Q: What does HSEsol give for Ru4TaNb3C6 (P1) (remark: doubtful: it includes the strain energy of another functional's geometry)?
A: The energy of mixing from Ru2Ta2C3 and Ru2Nb2C3 in the C2/m structure is -0.477 meV/atom.